First-principles data

CaIr4B4 [P42/n] by DFT (PBE) → density 12.19 g/cm3, formation energy with respect to competing phases -14 meV per atom, crystal binding energy relative to isolated atoms 6.74 eV per atom, DOS at E_F 0.54 per eV per atom
rhombohedral PbHgO₂ (lead mercury oxide) [R3̄m, No. 166] by r²SCAN+rVV10 → density 9.03 g/cm3, formation energy with respect to competing phases 97 meV per atom, crystal binding energy relative to isolated atoms 3.15 eV per atom
rhombohedral RbNi₂O₄ (rubidium nickel oxide) [R3̄m, No. 166] by r²SCAN+U → density 4.80 g/cm3, formation energy with respect to competing phases 43 meV per atom
hexagonal ZrBeC (zirconium beryllium carbide) [P6₃/mmc, No. 194] by DFT (r2SCAN) → density 5.98 g/cm3, crystal binding energy relative to isolated atoms 6.35 eV per atom, DOS at E_F 0.111 per eV per atom